Simulation summary

According to DFT-r2SCAN, Na₂MgSn (space group #194) (absolute temperature 300 K) has a cubic-to-harmonic force ratio in percent at classical thermal displacements of 23, a percentage share of four-phonon interactions in the scattering of heat-conducting phonons of 10 and a wave-like tunneling share of κL in percent of 7.
According to DFT-r2SCAN, scheelite-type CaZnF₄ (absolute temperature 300 K) has a cubic-to-harmonic force ratio in percent at classical thermal displacements of 24, a percentage share of four-phonon interactions in the scattering of heat-conducting phonons of 20 and a wave-like tunneling share of κL in percent of 28.
According to DFT-r2SCAN, MnSb2S4 (space group Pnma) (at 300 K) has a cubic-to-harmonic force ratio in percent at classical thermal displacements of 19, a percentage share of four-phonon interactions in the scattering of heat-conducting phonons of 9 and a wave-like tunneling share of κL in percent of 16.
According to DFT-r2SCAN, BaGa₂O₄ (space group #9) (absolute temperature 300 K) has a cubic-to-harmonic force ratio in percent at classical thermal displacements of 17, a percentage share of four-phonon interactions in the scattering of heat-conducting phonons of 12 and a wave-like tunneling share of κL in percent of 7.
According to r2SCAN+rVV10, Cd3TeSe2 (space group Fdd2) (at 300 K) has a cubic-to-harmonic force ratio in percent at classical thermal displacements of 24, a percentage share of four-phonon interactions in the scattering of heat-conducting phonons of 26 and a wave-like tunneling share of κL in percent of 10.
According to DFT-r2SCAN, SrCa₅S₆ (space group #12) (absolute temperature 600 K) has a cubic-to-harmonic force ratio in percent at classical thermal displacements of 24 and a percentage share of four-phonon interactions in the scattering of heat-conducting phonons of 16.
At the DFT-r2SCAN level, AgIrTeO₆ (space group #163) (absolute temperature 300 K) shows a cubic-to-harmonic force ratio in percent at classical thermal displacements of 15, a percentage share of four-phonon interactions in the scattering of heat-conducting phonons of 11 and a wave-like tunneling share of κL in percent of 4.
At the DFT-r2SCAN level, Sr₂Al₂SiO₇ (space group #4) (absolute temperature 300 K) shows a cubic-to-harmonic force ratio in percent at classical thermal displacements of 15, a percentage share of four-phonon interactions in the scattering of heat-conducting phonons of 8 and a wave-like tunneling share of κL in percent of 11.